crystal & symmetry & method & cell volume per atom [Å^3/atom] \\
\hline
Sr₂PbSnO₆ & P2₁/c & MACE-MPA-0+D3(BJ) (machine-learned potential) & 14.2 \\